Computed values

Si(110) slab with one H adsorbed on each Si atom of the top layer, reaction Si-H* + SiCl4 → Si-Cl* + SiHCl3, 1.25 nm² of surface per supercell
functional: ωB97M-V//r2SCAN+rVV10 with a CCSD(T) cluster correction
remark: not checked against measurements
reaction energy (from the separated reactants to the adsorbed products): -0.43 eV
reaction energy (from the separated reactants to the separated products): -0.08 eV
desorption energy of the gaseous product: 0.35 eV

reaction Ti(N(CH3)2)2* + H* → Ti(N(CH3)2)* + HN(CH3)2* on Si-terminated C54-TiSi2(111)
functional: optB88-vdW//rev-vdW-DF2
remark: this method puts whole depositions too far uphill
reaction energy (each species adsorbed separately): 0.21 eV